Computed values

When InGaZnO4 (R3m) doped with tungsten to 7.7×10²⁰ atoms/cm³ (6.25% of the indium sites) (crystal with Ga and Zn in separate layers, periodic array of neutral dopants, at the undoped r2SCAN lattice, site symmetry 3m, no spin-orbit coupling) is calculated with LAK on r2SCAN geometries (remark: not checked against measurements; its carriers are neither clearly free nor bound), the share of the conduction band edge on W is 6.1 % and the spin splitting of the conduction band edge (minority minus majority) is 0.063 eV.